{"compound": "reaction Al(Me-amd)(CH3)2* → Al(CH3)2* + Me-amd* on Ru(0001)", "system": "Me-amd: N,N'-dimethylacetamidinate", "method": "optB88-vdW//rev-vdW-DF2", "remark": "the same calculation in rev-vdW-DF2 missed its lab check", "transition-state energy relative to the gas-phase reactant [eV]": -2.19}